Fluorine on the antimony site in ordered Ga0.5Al0.5Sb in P-4m2 (an ordered alloy) was studied in r²SCAN+rVV10 (remark: this charge state isn't settled), where its nearest-neighbor F-Al distance (charge state 0) equals 1.88 angstrom, its F displacement from the ideal lattice site, charge state 0 equals 1.43 angstrom, its nearest-neighbor F-Al distance (charge state -2) equals 1.79 angstrom and its F displacement from the ideal lattice site, charge state -2 equals 1.39 angstrom.
Within r²SCAN, an In atom (bonded to 5 O; 3.80 Å from the defect) at an O vacancy holding one H (charge -1; as H on metal; the missing O was bonded to 4 In; nearest metals In at 2.0 Å, In at 2.4 Å, Zn at 2.6 Å, In at 2.8 Å and In at 2.8 Å) in a-In–Ga–Zn–O with cation ratio In:Ga:Zn = 10:1:1 (remark: not checked against measurements; a learned potential made the glass; it may ionize in a larger cell; metals trap two of the electrons, and in HSE06 such forms are almost never as stable as charge +1; includes a lasting rearrangement of the glass; without the cell's charged background, about 0.2 eV higher per unit of positive charge; with the core hole its sign may differ) is found to have an initial-state In 1s binding energy relative to the average for indium in the defect-free film of -0.26 eV and an initial-state contribution to the In 1s binding energy shift, referenced to the same atom with no defect present of 0.04 eV.